{"formula": "TbOs2", "sg": "P63/mmc", "xc": "r2SCAN", "average Bader charge of Tb [e]": 1.54, "average Bader charge of Os [e]": -0.77}
{"formula": "Hf2TaC3", "sg": "Pnma", "xc": "r2SCAN", "average Bader charge of Hf [e]": 2.05, "average Bader charge of Ta [e]": 2.03, "average Bader charge of C [e]": -2.05}